DFT results

Boltzmann equation in PBEsol run on NaMgAs (P4/nmm), temperature: 300 finished: average phonon thermal conductivity at room temperature from Boltzmann transport with the PBEsol functional = 2.29 W/(m K), phonon thermal conductivity κ_ph in the direction where it is lowest, from the Boltzmann equation with the PBEsol functional at room temperature = 1.45 W/(m K), κ_L,max/κ_L,min at room temperature from the PBEsol phonon BTE = 1.88, mean frequency-normalised phonon broadening at room temperature from Boltzmann transport with the PBEsol functional = 5.2 %, κ_C/(κ_P + κ_C) at room temperature (PBEsol phonon BTE) = 6 %